Calculated properties

β-Si3N4(0001) with 6.0 NH2 and 6.0 NH per nm², reaction N-SiH(NMe2)2* + NH3 + NH3 → N-SiH(NH2)(NMe2)* + HNMe2 + NH3 (co-reactant's ligand exchange; following N-H* + SiH(NMe2)3 → N-SiH(NMe2)2* + HNMe2; the grafted Si is bonded to one NH of the surface), 1.50 nm² cell
functional: transition-state theory on HSE06-D3(BJ)//r2SCAN+rVV10
remark: r2SCAN+rVV10 missed its lab check on barriers
log10 of the first-order rate constant in s⁻¹ for barrier crossing from the adsorbed state at 100 °C: -11.8
log10 of the first-order rate constant in s⁻¹ for barrier crossing from the adsorbed state at 200 °C: -7.4
log10 of the first-order rate constant in s⁻¹ for barrier crossing from the adsorbed state at 300 °C: -4.6
log10 of the first-order rate constant in s⁻¹ for barrier crossing from the adsorbed state at 400 °C: -2.6

H:Si0.5Ge0.5(100)-2×1 (two H per dimer, one on each atom), reaction Si-H* + ZrCp(NMe2)3 → Si-Zr(C5H5)(NMe2)2* + HNMe2 (ligand exchange on a hydrogen-ended surface), periodic surface cell, 1.22 nm²
functional: transition-state theory on r2SCAN+rVV10
remark: not checked against measurements; a lower path may exist; one random arrangement of the alloy
log₁₀ of the first-order rate constant for reaction from the adsorbed state, in s⁻¹, at 100 °C: 5.7
log₁₀ of the first-order rate constant for reaction from the adsorbed state, in s⁻¹, at 200 °C: 7.2
log₁₀ of the first-order rate constant for reaction from the adsorbed state, in s⁻¹, at 300 °C: 8.1
log₁₀ of the first-order rate constant for reaction from the adsorbed state, in s⁻¹, at 400 °C: 8.8

hydroxylated α-Al2O3(0001) with 15.3 bridging OH per nm², reaction O-H* + O-Al(NMe2)2* → (O)2Al(NMe2)* + HNMe2 (later ligand exchange; following O-H* + Al(NMe2)3 → O-Al(NMe2)2* + HNMe2; the grafted Al is bonded to one O and one OH of the surface), slab area 1.37 nm² per cell
functional: transition-state theory on RPBE//r2SCAN+rVV10
remark: r2SCAN+rVV10 missed its lab check on barriers; the products lie above the transition state
common logarithm of the rate constant in s⁻¹ for passing over the barrier from the start of the reaction path at 100 °C: 8.3
common logarithm of the rate constant in s⁻¹ for passing over the barrier from the start of the reaction path at 200 °C: 9.2
common logarithm of the rate constant in s⁻¹ for passing over the barrier from the start of the reaction path at 300 °C: 9.8
common logarithm of the rate constant in s⁻¹ for passing over the barrier from the start of the reaction path at 400 °C: 10.2

clean Al0.25Ga0.75N(0001) with N adatoms, reaction 2 N (adatoms) → N2(g) (desorption of a group V dimer) at two adatoms in neighbouring hollows (bare N and bare N), not counting the cost of moving one adatom there from the 2×2 pattern, 1.04 nm² cell
functional: transition-state theory on HSE06-D3(BJ)//r2SCAN+rVV10
remark: not checked against measurements; a higher saddle may lie on the way; a spin crossing wasn't calculated; its electronic state is in doubt; one random arrangement of the alloy
log10 of the rate constant in s⁻¹ at 700 °C: -0.5
log10 of the rate constant in s⁻¹ at 900 °C: 1.9
log10 of the rate constant in s⁻¹ at 1100 °C: 3.6

α-cristobalite SiO2(101) surface with a single-silanol density of 4.9 nm⁻², reaction O-H* + SbI3 → O-SbI2* + HI (first ligand exchange), periodic surface cell, 1.63 nm²
functional: transition-state theory on ωB97M-V//r2SCAN+rVV10
remark: r2SCAN+rVV10 missed its lab check on barriers; a higher saddle may lie on the way; the products lie above the transition state
log₁₀ of the first-order rate constant for reaction from the adsorbed state, in s⁻¹, at 300 °C: 3.3
log₁₀ of the first-order rate constant for reaction from the adsorbed state, in s⁻¹, at 400 °C: 4.6

Ge(100)-(2×1):Br with one Br on each dimer atom, etch step (*Ge)GeBr3 + F(g) → *Ge• + GeBr3F(g) (F• breaking the last Ge-Ge back bond; once the site has reacted with 2 Br2), 1.28 nm^2 surface supercell
functional: transition-state theory on HSE06-D3(BJ)//r2SCAN+rVV10 with a ωB97M-V cluster correction
remark: r2SCAN+rVV10 missed its lab check on barriers; includes the strain of a crowded layer; semilocal DFT tends to lower or remove radicals' barriers
log10 of the first-order rate constant in s⁻¹ for reaction of the adsorbed reactant at 25 °C: 10.9
log10 of the first-order rate constant in s⁻¹ for reaction of the adsorbed reactant at 250 °C: 11.5
log10 of the first-order rate constant in s⁻¹ for reaction of the adsorbed reactant at 600 °C: 11.8

uncovered W(110) surface, reaction Cl* + AlMe2* → AlMe2Cl (ligand's removal by a reducing agent's fragment; following AlMe2Cl → AlMe2* + Cl*; the grafted Al is bonded to four W of the surface), periodic surface cell, 1.13 nm²
functional: transition-state theory on r2SCAN+rVV10
remark: not checked against measurements; the products lie above the transition state; the starting surface has a lower form
log10 of the rate constant in s⁻¹ at 100 °C: 6.2
log10 of the rate constant in s⁻¹ at 200 °C: 7.5
log10 of the rate constant in s⁻¹ at 300 °C: 8.3
log10 of the rate constant in s⁻¹ at 400 °C: 8.9

Si(100)-(2×1), with one H on each dimer atom, reaction Si-H* + GaEt3 → Si-Et* + GaHEt2 (ligand's swap with surface hydrogen), 1.18 nm² cell
functional: transition-state theory on HSE06-D3(BJ)//r2SCAN+rVV10 with a ωB97M-V cluster correction
remark: not checked against measurements
log10 of the first-order rate constant in s⁻¹ for barrier crossing from the adsorbed state at 100 °C: -5.4
log10 of the first-order rate constant in s⁻¹ for barrier crossing from the adsorbed state at 200 °C: -1.8
log10 of the first-order rate constant in s⁻¹ for barrier crossing from the adsorbed state at 300 °C: 0.5
log10 of the first-order rate constant in s⁻¹ for barrier crossing from the adsorbed state at 400 °C: 2.2

hydrogen-covered InN(000-1), reaction AlCH3(g) + H* → AlH(CH3)* (insertion in a surface bond) at a surface N atom, H on 3 of every 4 surface atoms, 1.30 nm² slab cell
functional: transition-state theory on RPBE//r2SCAN+rVV10
remark: not checked against measurements
log₁₀ of the first-order rate constant for reaction from the adsorbed state, in s⁻¹, at 400 °C: -0.9
log₁₀ of the first-order rate constant for reaction from the adsorbed state, in s⁻¹, at 550 °C: 1.5
log₁₀ of the first-order rate constant for reaction from the adsorbed state, in s⁻¹, at 700 °C: 3.2

otherwise clean AlN(10-10), reaction H2O(g) + H* → OH* + H2(g) (exchange with a surface group; the molecule's H atom bonds to the surface group's H atom, and the rest of the molecule stays on the surface) at a surface Al atom, 1.23 nm² cell
functional: transition-state theory on HSE06-D3(BJ)//r2SCAN+rVV10
remark: not checked against measurements
log₁₀ of the first-order rate constant for reaction from the adsorbed state, in s⁻¹, at 1100 °C: 11.3
log₁₀ of the first-order rate constant for reaction from the adsorbed state, in s⁻¹, at 1350 °C: 11.6
log₁₀ of the first-order rate constant for reaction from the adsorbed state, in s⁻¹, at 1600 °C: 11.9

hydroxylated hexagonal La2O3(0001), with 10.0 OH per nm², reaction O-AlMe(OiPr)* + H2O → O-Al(OH)(OiPr)* + CH4 (co-reactant's ligand exchange; following O-H* + AlMe2(OiPr) → O-AlMe(OiPr)* + CH4; the grafted Al is bonded to one O and one OH of the surface), 1.20 nm² cell
functional: transition-state theory on HSE06-D3(BJ)//r2SCAN+rVV10
remark: r2SCAN+rVV10 missed its lab check on barriers
log₁₀ of the first-order rate constant for reaction from the adsorbed state, in s⁻¹, at 300 °C: 2.3
log₁₀ of the first-order rate constant for reaction from the adsorbed state, in s⁻¹, at 400 °C: 3.8

hydroxylated bixbyite In2O3(111) surface with a bridging OH density of 3.4 nm⁻², reaction O-SnMe3* + H2O → O-SnMe2(OH)* + CH4 (co-reactant's ligand exchange; following O-H* + SnMe4 → O-SnMe3* + CH4; the grafted Sn is bonded to one O of the surface), periodic surface cell, 1.78 nm²
functional: transition-state theory on rev-vdW-DF2//r2SCAN+rVV10
remark: r2SCAN+rVV10 missed its lab check on barriers; a higher saddle may lie on the way; the barrier may be largely the molecule's release from another site
log₁₀ of the first-order rate constant for reaction from the adsorbed state, in s⁻¹, at 400 °C: -0.1

Ge(001)-(2×1), bare except at the reaction site, reaction F* + H* → HF(g) (recombinative desorption) at the two atoms of one dimer (Ge-F and Sn-H), periodic surface cell, 2.56 nm²
functional: transition-state theory on RPBE//r2SCAN+rVV10
remark: r2SCAN+rVV10 missed its lab check on barriers
log10 of the rate constant in s⁻¹ at 300 °C: 0.4
log10 of the rate constant in s⁻¹ at 400 °C: 2.2
log10 of the rate constant in s⁻¹ at 500 °C: 3.7